Computed values

Br/Al(110) at a coverage of 4.4 atoms/nm², recoil ejection of AlBr from the surface, kick along the outward normal to the group AlBr as a whole, which has 7 Al-Al bonds to the surface and whose Al lies 2.31 Å below the highest atom, 0.90 nm² cell at 0 K, one trajectory after a recoil of 3.15 eV | r²SCAN molecular dynamics | force pulling the AlBr back (at 23.21 fs): 1.13 eV/Å | force pulling the AlBr back (at 46.58 fs): 1.32 eV/Å | force pulling the AlBr back (at 73.85 fs): 1.16 eV/Å | force pulling the AlBr back (at 105.02 fs): 0.89 eV/Å | force pulling the AlBr back (at 147.87 fs): 0.79 eV/Å | force pulling the AlBr back (at 202.41 fs): 0.47 eV/Å